Calculated properties

With ωB97X-D3(BJ), we obtain for gaseous GaH2(NH3)⁻ (singlet, in loosely held pieces, anion of: amminedihydridogallium) a Hirshfeld charge on Ga of -0.41 e.
Calculations on gaseous GaF3(py)⁺ (doublet, in loosely held pieces, cation of: trifluoro(pyridine)gallium) with ωB97X-D3(BJ) yield a Hirshfeld charge on Ga of 0.87 e, a least positive fluorine partial atomic charge (Hirshfeld) of -0.27 e, a Hirshfeld charge of the most positive fluorine atom of -0.24 e, a spin population (Hirshfeld) of the gallium atom of 0.00, a lowest Hirshfeld atomic spin density among the F atoms of 0.00 and a highest Hirshfeld spin population among the fluorine atoms of 0.03.
With ωB97X-D3(BJ), we obtain for gaseous Ga(dmae)⁺ (doublet, cation of: (2-dimethylaminoethoxo)gallium) a Hirshfeld charge on Ga of 0.65 e, a Hirshfeld charge on the 2-dimethylaminoethoxo ligand of 0.35 e, a spin population (Hirshfeld) of the gallium atom of 0.76 and a Hirshfeld spin population on the 2-dimethylaminoethoxo ligand of 0.24.
With ωB97X-D3(BJ), we obtain for gaseous GaF3(C2H4)⁻ (doublet, rearranged, anion of: (ethylene)trifluorogallium) a Hirshfeld charge on Ga of 0.50 e, a Hirshfeld charge on each F atom of -0.40 e, a spin population (Hirshfeld) of the gallium atom of 0.08 and an integrated spin density on each F atom (Hirshfeld partitioning) of 0.01.
With ωB97X-D3(BJ), we obtain for gaseous GaMeEt (name: ethyl(methyl)gallium) a Hirshfeld charge on Ga of 0.34 e, a total Hirshfeld charge of the methyl group of -0.17 e, a net Hirshfeld charge on the Et ligand of -0.16 e, a spin population (Hirshfeld) of the gallium atom of 0.71, a Hirshfeld-partitioned spin population of the methyl fragment of 0.13 and a net Hirshfeld spin population (α − β) on CH2CH3 of 0.16.
Calculations on gaseous GaH3 (name: gallium trihydride) with ωB97X-D3(BJ) yield a Hirshfeld charge on Ga of 0.39 e and a Hirshfeld charge on each H atom of -0.13 e.
Calculations on gaseous GaCl2(OiPr) (name: dichloro(isopropoxo)gallium) with ωB97X-D3(BJ) yield a Hirshfeld charge on Ga of 0.57 e, a least positive chlorine partial atomic charge (Hirshfeld) of -0.20 e, a Hirshfeld charge of the most positive chlorine atom of -0.18 e and a Hirshfeld charge on the isopropoxide ligand of -0.19 e.
With ωB97X-D3(BJ), we obtain for gaseous GaCl2(dmae)⁻ (doublet, rearranged, anion of: dichloro(2-dimethylaminoethoxo)gallium) a Hirshfeld charge on Ga of 0.21 e, a Hirshfeld charge on each Cl atom of -0.37 e, a spin population (Hirshfeld) of the gallium atom of 0.71 and an integrated spin density on each Cl atom (Hirshfeld partitioning) of 0.10.
Calculations on gaseous GaBr3(NCMe) (name: (acetonitrile)tribromogallium) with ωB97X-D3(BJ) yield a Hirshfeld charge on Ga of 0.37 e, a Hirshfeld charge on each Br atom of -0.22 e and a Hirshfeld charge on the acetonitrile ligand of 0.30 e.
With ωB97X-D3(BJ), we obtain for gaseous Ga(iPr) (name: isopropylgallium) a Hirshfeld charge on Ga of 0.23 e and an iPr group charge (Hirshfeld) of -0.23 e.
Calculations on gaseous GaO2⁻ (singlet, anion of: gallium dioxide) with ωB97X-D3(BJ) yield a Hirshfeld charge on Ga of 0.37 e and a Hirshfeld charge on each O atom of -0.69 e.
Calculations on gaseous GaHFCl (name: chlorofluorohydridogallium) with ωB97X-D3(BJ) yield a Hirshfeld charge on Ga of 0.58 e, a Hirshfeld charge on H of -0.07 e, a Hirshfeld charge on F of -0.31 e and a Hirshfeld charge on Cl of -0.20 e.
Calculations on gaseous GaOI⁻ (doublet, anion of: iodooxogallium) with ωB97X-D3(BJ) yield a Hirshfeld charge on Ga of 0.07 e, a Hirshfeld charge on O of -0.64 e, a Hirshfeld charge on I of -0.43 e, a spin population (Hirshfeld) of the gallium atom of 0.52, a spin population (Hirshfeld) of the oxygen atom of 0.28 and a spin population (Hirshfeld) of the iodine atom of 0.20.
Calculations on gaseous GaHMeCl⁺ (doublet, cation of: chlorohydrido(methyl)gallium) with ωB97X-D3(BJ) yield a Hirshfeld charge on Ga of 0.71 e, a Hirshfeld charge on the terminal H atom bonded to the central Ga of 0.01 e, a total Hirshfeld charge of the methyl group of 0.30 e, a Hirshfeld charge on Cl of -0.02 e, a spin population (Hirshfeld) of the gallium atom of 0.16 and an unpaired spin population on the terminal H of the central Ga from Hirshfeld analysis of 0.07.
With ωB97X-D3(BJ), we obtain for gaseous GaFCl2 (name: dichlorofluorogallium) a Hirshfeld charge on Ga of 0.62 e, a Hirshfeld charge on F of -0.29 e and a Hirshfeld charge on each Cl atom of -0.17 e.
Calculations on gaseous GaCl2(OSiMe3)⁻ (doublet, anion of: dichloro(trimethylsiloxo)gallium) with ωB97X-D3(BJ) yield a Hirshfeld charge on Ga of 0.23 e, a least positive chlorine partial atomic charge (Hirshfeld) of -0.37 e, a Hirshfeld charge of the most positive chlorine atom of -0.35 e, a Hirshfeld charge on the trimethylsiloxo ligand of -0.50 e, a spin population (Hirshfeld) of the gallium atom of 0.72 and a lowest Hirshfeld atomic spin density among the Cl atoms of 0.10.
Calculations on gaseous GaF2(OH)⁻ (doublet, anion of: difluoro(hydroxo)gallium) with ωB97X-D3(BJ) yield a Hirshfeld charge on Ga of 0.21 e, a Hirshfeld charge on each F atom of -0.42 e, a Hirshfeld charge of the hydroxo ligand of -0.37 e, a spin population (Hirshfeld) of the gallium atom of 0.77, a lowest Hirshfeld atomic spin density among the F atoms of 0.06 and a highest Hirshfeld spin population among the fluorine atoms of 0.07.
Calculations on gaseous GaMe(NHtBu) (name: (tert-butylamido)(methyl)gallium) with ωB97X-D3(BJ) yield a Hirshfeld charge on Ga of 0.31 e, a total Hirshfeld charge of the methyl group of -0.14 e, a Hirshfeld charge on the tert-butylamido ligand of -0.18 e, a spin population (Hirshfeld) of the gallium atom of 0.73, a Hirshfeld-partitioned spin population of the methyl fragment of 0.16 and a Hirshfeld spin population on the tert-butylamido ligand of 0.11.
With ωB97X-D3(BJ), we obtain for gaseous GaMe2(OH)⁻ (doublet, anion of: hydroxodimethylgallium) (remark: the ion is at best metastable) a Hirshfeld charge on Ga of 0.06 e, a least positive methyl ligand charge (Hirshfeld) of -0.34 e, a most positive net charge on a single CH3 ligand from Hirshfeld population analysis of -0.33 e, a Hirshfeld charge of the hydroxo ligand of -0.39 e, a spin population (Hirshfeld) of the gallium atom of 0.71 and a lowest methyl ligand spin population (Hirshfeld) of 0.10.
Calculations on gaseous Ga(vinyl)2⁻ (singlet, anion of: divinylgallium) with ωB97X-D3(BJ) yield a Hirshfeld charge on Ga of -0.14 e and a Hirshfeld charge on each vinyl ligand of -0.43 e.
With ωB97X-D3(BJ), we obtain for gaseous GaMe(NH2)2⁺ (doublet, cation of: diamido(methyl)gallium) a Hirshfeld charge on Ga of 0.68 e, a total Hirshfeld charge of the methyl group of 0.00 e, a lowest charge on any coordinated NH2 group from Hirshfeld population analysis of -0.04 e, a max. Hirshfeld charge per NH2 ligand of 0.37 e, a spin population (Hirshfeld) of the gallium atom of 0.02 and a Hirshfeld-partitioned spin population of the methyl fragment of 0.00.
With ωB97X-D3(BJ), we obtain for gaseous GaMeF2⁺ (doublet, cation of: difluoro(methyl)gallium) a Hirshfeld charge on Ga of 0.98 e, a total Hirshfeld charge of the methyl group of 0.40 e, a Hirshfeld charge on each F atom of -0.19 e, a spin population (Hirshfeld) of the gallium atom of 0.18, a Hirshfeld-partitioned spin population of the methyl fragment of 0.67 and an integrated spin density on each F atom (Hirshfeld partitioning) of 0.07.
Calculations on gaseous GaBr2 (name: gallium dibromide) with ωB97X-D3(BJ) yield a Hirshfeld charge on Ga of 0.35 e, a Hirshfeld charge on each Br atom of -0.18 e, a spin population (Hirshfeld) of the gallium atom of 0.65 and an integrated spin density on each Br atom (Hirshfeld partitioning) of 0.18.
Calculations on gaseous GaMe2(nPr)⁺ (doublet, cation of: dimethyl(propyl)gallium) with ωB97X-D3(BJ) yield a Hirshfeld charge on Ga of 0.64 e, a net Hirshfeld charge of each methyl (CH3) ligand of 0.00 e, a Hirshfeld charge on the propyl ligand of 0.37 e, a spin population (Hirshfeld) of the gallium atom of 0.15, a spin population (Hirshfeld) of each Me ligand of 0.06 and a Hirshfeld spin population on the propyl ligand of 0.74.